Calculated properties

Ti grain-boundary diffusion in the Σ = 11 (113)[1-10] symmetric tilt GB of FCC Cu | RPBE (remark: the same calculation in r2SCAN missed its lab check) | ΔE_seg (reference: most stable solute site in bulk Cu, negative = segregation favored) -0.13 eV